First-principles data

RPBE//rev-vdW-DF2 gives the reaction Ir(cyclo[CCH2CH2CHCHCH2CH2CH])(MeCp)* → Ir(MeCp)* + cyclo[CCH2CH2CHCHCH2CH2CH]* on Ir(111) precovered with 3.7 N per nm² (in-plane cell area 1.61 nm²) (remark: DFT didn't follow the whole path) a reverse activation barrier from the separately adsorbed products of 2.63 eV.
rev-vdW-DF2 gives NiCl2* decomposition to NiCl* + Cl* over Al/Ni-terminated NiAl(110) with 22.4 atoms/nm² of predeposited nickel (in-plane cell area 0.94 nm²) (remark: this method missed its lab check on clean surfaces' barriers; the surface itself rearranges; the layer rearranges into a higher form than its reference, and a lower one may exist; an adsorbed state may be short-lived; the layer rearranges into a lower form than its reference; the saddle has no imaginary mode on a rigid slab; the program warned about an electronic state; the saddle is mainly another motion than the bond's breaking) a reverse activation barrier from the separately adsorbed products of 0.34 eV.
rev-vdW-DF2 predicts that the reaction SiH2I2* → SiHI2* + H* on Ni/Si-terminated NiSi(111) precovered with 7.8 Ni per nm² (1.16 nm² cell) (remark: this method missed its lab check on clean surfaces' barriers; an adsorbate has partly split; an adsorbed state may be short-lived; the path may rise further; only an estimate, as no saddle converged; further bonds break past the saddle; the top lies below the separated reactants or products) has a reverse activation barrier from the separately adsorbed products of -0.19 eV.
optB88-vdW//rev-vdW-DF2 gives the surface step SiH3CH3* → CH3* + SiH3* on Si-terminated C54-TiSi2(111) with a preadsorbed C6H6 coverage of 1.7 nm⁻² (in-plane cell area 1.82 nm²) (remark: the same calculation in rev-vdW-DF2 missed its lab check on clean surfaces' barriers) a reverse activation barrier from the separately adsorbed products of 0.75 eV and a transition-state energy relative to the gas-phase reactant of 0.38 eV.
optB88-vdW//rev-vdW-DF2 predicts that the reaction Si3H8* → SiH3SiHSiH3* + H* on Si-terminated Mo3Si(110) precovered with 5.9 I per nm² (1.35 nm² cell) (remark: the same calculation in rev-vdW-DF2 missed its lab check on clean surfaces' barriers; an adsorbate has partly split; the layer rearranges into a higher form than its reference, and a lower one may exist) has a reverse activation barrier from the separately adsorbed products of 0.27 eV.
r²SCAN+rVV10//rev-vdW-DF2 gives the reaction SiH2Cl2* → SiHCl2* + H* on Si-terminated NbSi2(10-12) precovered with 6.5 Br per nm² (1.53 nm² cell) (remark: the same calculation in rev-vdW-DF2 missed its lab check on clean surfaces' barriers; the surface itself rearranges; the layer rearranges into a higher form than its reference, and a lower one may exist) a reverse activation barrier from the separately adsorbed products of 0.89 eV and a transition-state energy relative to the gas-phase reactant of 0.95 eV.
rev-vdW-DF2 predicts that SiH3Cl* dissociation to SiH3* + Cl* on the (111) face of Si-terminated NiSi2 carrying 1.7 PF3 per nm² (in-plane cell area 1.15 nm²) (remark: this method missed its lab check on clean surfaces' barriers; an adsorbed state may be short-lived; only an estimate, as no saddle converged) has a reverse activation barrier from the separately adsorbed products of 1.47 eV.
optB88-vdW//rev-vdW-DF2 predicts that the reaction SiHCl3* → SiHCl2* + Cl* on Si-terminated tetragonal MoSi2(112) precovered with 3.6 (Cp) per nm² (in-plane cell area 1.65 nm²) (remark: the same calculation in rev-vdW-DF2 missed its lab check on clean surfaces' barriers; the layer rearranges into a higher form than its reference, and a lower one may exist; the barrier may be too high, as the path starts above the reactants' lowest state; the search may have missed a lower arrangement of the layer; DFT didn't follow the whole path) has a reverse activation barrier from the separately adsorbed products of 1.77 eV.
rev-vdW-DF2 gives the cleavage of SiH2Cl2* into SiHCl2* and H* on the (100) face of Co/Si-terminated CoSi predosed with 0.6 iPr-dad per square nanometre (1.56 nm² cell, iPr-dad: 1,4-diisopropyl-1,4-diazabutadiene) (remark: this method missed its lab check on clean surfaces' barriers) a reverse activation barrier from the separately adsorbed products of 0.41 eV and a transition-state energy relative to the gas-phase reactant of -1.63 eV.
optB88-vdW//rev-vdW-DF2 predicts that the reaction Mo(CH3C(O)CC(CH3)O)(acac)* → Mo(acac)* + CH3C(O)CC(CH3)O* on Mo(110) precovered with 11.4 O per nm² (1.75 nm² cell, acac: acetylacetonate) (remark: the same calculation in rev-vdW-DF2 missed its lab check on clean surfaces' barriers; the layer has a lower arrangement that the search missed; the layer rearranges into a higher form than its reference, and a lower one may exist; the barrier may be too low, as DFT didn't follow the whole path) has a reverse activation barrier from the separately adsorbed products of 2.85 eV.
r²SCAN+rVV10//rev-vdW-DF2 predicts that the reaction H2* → 2 H* on Si-terminated tetragonal WSi2(112) precovered with 8.0 Cl per nm² (1.24 nm² cell) (remark: the same calculation in rev-vdW-DF2 missed its lab check on clean surfaces' barriers; the surface itself rearranges; the layer rearranges into a lower form than its reference; the layer has a lower arrangement that the search missed; may include a further rebuilding of the surface; the products may have a lower form, or attract; the saddle is mainly another motion than the bond's breaking) has a reverse activation barrier from the separately adsorbed products of 0.53 eV.
RPBE//rev-vdW-DF2 predicts that the surface reaction CH3CH2I_ads → CH2CH2I_ads + H_ads on Ru(0001) with 2.9 × 10¹⁴ cm⁻² of preadsorbed CH2CHCH2 (in-plane cell area 1.02 nm²) (remark: an adsorbed state may be short-lived) has a reverse activation barrier from the separately adsorbed products of 0.32 eV.
r²SCAN+rVV10//rev-vdW-DF2 predicts that the elementary step N2H4* → NH2NH* + H* on CH2CHCH2-covered Rh(211) with 2.8 preadsorbed CH2CHCH2 per nm² (1.07 nm² cell) (remark: the same calculation in rev-vdW-DF2 missed its lab check on clean surfaces' barriers; the layer rearranges into a higher form than its reference, and a lower one may exist; the slab's lower magnetic state isn't used) has a reverse activation barrier from the separately adsorbed products of 1.06 eV.
RPBE//rev-vdW-DF2 predicts that the reaction SiH2I2* → SiH2I* + I* on Si-terminated IrSi(011) (axes b < a < c) precovered with 19.1 Ir per nm² (in-plane cell area 1.57 nm²) (remark: the surface itself rearranges; an adsorbed state may be short-lived; the saddle is mainly another motion than the bond's breaking) has a reverse activation barrier from the separately adsorbed products of 2.14 eV.
r²SCAN+rVV10//rev-vdW-DF2 gives the RhCl(CO)* → RhCl* + CO* reaction on Si-precovered (15.2 Si/nm²), Si-terminated RhSi(011) of MnP type with axes b < a < c (in-plane cell area 1.58 nm²) (remark: the same calculation in rev-vdW-DF2 missed its lab check on clean surfaces' barriers; the surface itself rearranges; the barrier may be too high, as the path starts above the reactants' lowest state) a reverse activation barrier from the separately adsorbed products of 0.70 eV.
r²SCAN+rVV10//rev-vdW-DF2 gives the reaction SiH3Cl* → SiH2Cl* + H* on Ru/Si-terminated CsCl-type RuSi(110) precovered with 6.2 CO per nm² (0.97 nm² cell) (remark: the same calculation in rev-vdW-DF2 missed its lab check on clean surfaces' barriers) a reverse activation barrier from the separately adsorbed products of 1.07 eV, a transition-state energy relative to the gas-phase reactant of -0.60 eV and a ΔETS relative to the clean surface (gas-phase reference for both) of 0.87 eV.